La3Sc2Ge3 in P63/mcm, neutral N interstitial, 32-atom cell by OFR2 -> density of electronic states g(E) within roughly 0.4 eV on either side of the Fermi level 0.896 states/eV per atom